r2SCAN+rVV10 gives a P4mm PbTiO3(001) slab between two SrO-terminated SrRuO3(001) electrodes held at the same potential (17 cation planes, terminated by TiO2, cubic perovskite SrRuO3 electrode lattice-matched to the film by strain, abrupt single-domain supercell, the film's outermost cations at the top interface exchanged entirely for Nb, polarized away from that Nb-substituted interface, plane 1 at it) (remark: not checked against measurements) a DOS at the Fermi level in cation layer 13 of 0.36 per eV per cation, a DOS at the Fermi level in cation layer 14 of 0.0051 per eV per cation, a DOS at the Fermi level in cation layer 15 of 0.54 per eV per cation, a DOS at the Fermi level in cation layer 16 of 0.0064 per eV per cation and a DOS at the Fermi level in cation layer 17 of 0.42 per eV per cation. r2SCAN+rVV10 predicts that FE PbZr0.5Ti0.5O3 (tetragonal, P4mm, (001) orientation) contacted on both sides by TiC(001) electrodes shorted together (16 cation planes thick, ending in (Zr,Ti)O2 below and PbO above, ordered alloy, rock-salt TiC strained to fit the film, abrupt single-domain model, polarized away from the top interface, planes counted from the interface that the polarization points away from) (remark: not checked against measurements; the electrode is strained by up to 7.7%) has a DOS at the Fermi level in cation layer 13 of 0.00082 per eV per cation, a DOS at the Fermi level in cation layer 14 of 0.0077 per eV per cation, a DOS at the Fermi level in cation layer 15 of 0.0086 per eV per cation and a DOS at the Fermi level in cation layer 16 of 0.14 per eV per cation. r2SCAN+rVV10 predicts that a T-phase (P4mm) PbZr0.5Ti0.5O3 (001) layer between two grounded Ag (001) contacts (16 cation planes thick, ending in (Zr,Ti)O2 below and PbO above, ordered alloy, fcc Ag strained to fit the film, single domain, polarized away from the top interface, planes counted from the interface that the polarization points away from) (remark: not checked against measurements; an interface reacted) has a DOS at the Fermi level in cation layer 13 of 0.00013 per eV per cation, a DOS at the Fermi level in cation layer 14 of 0.011 per eV per cation, a DOS at the Fermi level in cation layer 15 of 0.014 per eV per cation and a DOS at the Fermi level in cation layer 16 of 0.32 per eV per cation. r2SCAN+rVV10 gives a T-phase (P4mm) PbZr0.5Ti0.5O3 (001) layer between two grounded Ni (001) contacts (17 cation planes thick, ending in (Zr,Ti)O2, ordered alloy, fcc Ni strained to fit the film, abrupt single-domain model, planes counted from the interface that the polarization points away from) (remark: not checked against measurements) a DOS at the Fermi level in cation layer 13 of 0.00090 per eV per cation, a DOS at the Fermi level in cation layer 14 of 0.0047 per eV per cation, a DOS at the Fermi level in cation layer 15 of 0.13 per eV per cation, a DOS at the Fermi level in cation layer 16 of 0.025 per eV per cation and a DOS at the Fermi level in cation layer 17 of 0.17 per eV per cation. r2SCAN+rVV10 gives FE KNbO3 (tetragonal, P4mm, (001) orientation) contacted on both sides by VN(001) electrodes shorted together (16 cation planes thick, ending in NbO2 below and KO above, rock-salt VN strained to fit the film, started as one domain, polarized away from the top interface, planes counted from the interface that the polarization points away from) (remark: not checked against measurements) a DOS at the Fermi level in cation layer 13 of 0.0050 per eV per cation, a DOS at the Fermi level in cation layer 14 of 0.42 per eV per cation, a DOS at the Fermi level in cation layer 15 of 0.0066 per eV per cation and a DOS at the Fermi level in cation layer 16 of 0.40 per eV per cation.